DFT results

compound & symmetry & functional & result \\
\hline
CuCoHf₄ & P4/mmm & DFT (r2SCAN) & electrons per atom (filled shells, Hf 5d) 3.2; band centre from the Fermi level (filled shells, Hf 5d) -1.73 eV; electrons per atom (filled shells, Co 3d) 7.8; band centre from the Fermi level (filled shells, Co 3d) -2.24 eV; electrons per atom (filled shells, Cu 3d) 9.7; band centre from the Fermi level (filled shells, Cu 3d) -3.42 eV \\
Cs2Mg2Te3 & C2/m & r²SCAN+rVV10 & electron density of states mass 0.27 m_e; effective density of conduction states at 300 K 3.5e+18 per cm³; distance to the next conduction band 0.56 eV; hole mass 1.4 m_e; hole density of states mass 2.3 m_e; effective density of valence states at 300 K 8.9e+19 per cm³ \\
CsRbAu2 & Amm2 & DFT (r2SCAN) & nearest neighbours (Au–Au) 2.92 Å; nearest neighbours (Rb–Au) 3.51 Å; nearest neighbours (Cs–Au) 3.58 Å \\
HfInCuTe₃ & Cmcm & r²SCAN+rVV10 shifted to the HSE06 gap & refractive index at 589 nm (along a) 4.38; refractive index at 589 nm (along b) 4.58; refractive index at 589 nm (along c) 5.21 \\
Zn₄Ni₅Ta & P4/mmm & DFT (r2SCAN) & resistivity times mean free path along worst axis 11.0 ×10⁻¹⁶ Ω m² \\
W₁₂SiB₆ & Im-3 & DFT (r2SCAN) & states at the Fermi level per eV per atom of its element (W 5d) 0.60; states at the Fermi level per eV per atom of its element (Si 3p) 0.018; states at the Fermi level per eV per atom of its element (B 2p) 0.099 \\
Sc4NiIn12 & Im-3m & DFT (r2SCAN) & absorption of a small sphere in water (400 to 700 nm) 12 μm²/μm³; absorption of a small sphere in water (700 to 1350 nm) 3.8 μm²/μm³ \\
TlCuPaS4 & P21/m & DFT (r2SCAN) & electrons per atom (filled shells, Pa 5f) 1.7; band centre from the Fermi level (filled shells, Pa 5f) -1.99 eV; electrons per atom (filled shells, S 3p) 4.4; band centre from the Fermi level (filled shells, S 3p) -3.26 eV \\
Ru₄EuLaSi₄ & P4/mmm & DFT (r2SCAN) & magnetisation 0.46 T; spin polarisation at Fermi level 30 % \\
AgMgCaSr & F-43m & DFT (r2SCAN) & unscreened plasma energy of free electrons 5.08 eV; lowest plasmon 9.48 eV; plasmonic quality −ε1/ε2 at 633 nm 0.44; sunlight absorbed by an opaque piece 32 %; daylight through a 10 nm film 47 %; mean interband ε2 from 800 to 2500 nm 8.0 \\
MoYSr₂O₆ & P2₁/c & r²SCAN+U & field gradient Vzz (Sr) -4.99 ×10²¹ V/m²; field gradient's asymmetry (Sr) 0.39; quadrupole coupling size (Sr) 36.8 MHz; highest NQR line (Sr) 6.06 MHz; field gradient Vzz (Y) 5.37 ×10²¹ V/m²; field gradient's asymmetry (Y) 0.32 \\
GaZnAg₃ & C2/m & DFT (r2SCAN) & states at the Fermi level 0.28 per eV per atom \\